We ran DFT (r2SCAN) on Sr2Mg3Ga intermetallic (space group R-3m) and found that its volume is 28.6 Å³ per atom. We ran DFT (r2SCAN) on CaLaSn intermetallic (space group I4/mmm) and found that its volume is 33.4 Å³ per atom.